## monoclinic Ba2PtAs2 (C2/m, monoclinic)
HSE06 results
density of states within about 0.2 eV of the Fermi level: 0.320 states/eV per atom

## tetragonal SrLa4Pt4 (I4/m, tetragonal)
HSE06 results
density of states within about 0.2 eV of the Fermi level: 0.530 states/eV per atom

## Sr2PdAg, slab model of the (110) surface, around 13 Å in thickness
GAM results
remark: doubtful
density of states within about 0.2 eV of the Fermi level: 0.491 states/eV per atom

## tetragonal Sr2TaO4(100) surface (I4/mmm, tetragonal), thickness t = 4.0 Å
r2SCAN+D3(BJ)-ATM results
density of states within about 0.2 eV of the Fermi level: 0.442 states/eV per atom

## rhombohedral Ni2Sn3 (R-3c, rhombohedral)
HSE06 results
density of states within about 0.2 eV of the Fermi level: 0.353 states/eV per atom

## monoclinic NiTi(100) surface (P2_1/m, monoclinic), thickness t = 11.3 Å
HSE06 results
density of states within about 0.2 eV of the Fermi level: 0.423 states/eV per atom

## SrZn, slab model of the (001) surface, around 12 Å in thickness
optB88-vdW results
density of states within about 0.2 eV of the Fermi level: 0.924 states/eV per atom

## PdSnSe2, (11-20) film, about 8 Å thick (on the ordered crystal's own axes), with Fe for the outermost Sn
r²SCAN results
density of states within about 0.2 eV of the Fermi level: 0.446 states/eV per atom
spin polarisation near the Fermi level: 25.34 %
largest spin moment on one atom: 3.129 μB

## tetragonal Mg5AgIn4 (P4/mmm, tetragonal)
r2SCAN-L results
density of states within about 0.2 eV of the Fermi level: 0.379 states/eV per atom

## tetragonal MgSc2Co(110) surface (P4/mmm, tetragonal), thickness t = 8.8 Å
LDA results
density of states within about 0.2 eV of the Fermi level: 0.871 states/eV per atom
largest spin moment on one atom: 0.000 μB

## rhombohedral Pt3Cu2(10-11) surface (R-3m, rhombohedral), thickness t = 9.4 Å
r2SCAN+SOC results
density of states within about 0.2 eV of the Fermi level: 0.921 states/eV per atom

## monoclinic Au3Sn4(100) surface (C2/m, monoclinic), thickness t = 11.3 Å
PBEsol results
density of states within about 0.2 eV of the Fermi level: 0.396 states/eV per atom

## monoclinic Ir2Ni8Zn(100) surface (C2/m, monoclinic), thickness t = 12.2 Å
PBEsol results
density of states within about 0.2 eV of the Fermi level: 1.561 states/eV per atom
spin polarisation near the Fermi level: -19.57 %
largest spin moment on one atom: 0.772 μB

## hexagonal Mg3NiIn3Ge2(10-10) surface (P-62m, hexagonal), thickness t = 18.8 Å
PBEsol results
density of states within about 0.2 eV of the Fermi level: 0.321 states/eV per atom

## tetragonal Mg2Hf2Ti (I4/mmm, tetragonal)
HSE06 results
density of states within about 0.2 eV of the Fermi level: 0.507 states/eV per atom

## Zr3Fe2Cu, (110) film, about 9 Å thick, with Au for the outermost Cu
WC results
density of states within about 0.2 eV of the Fermi level: 0.842 states/eV per atom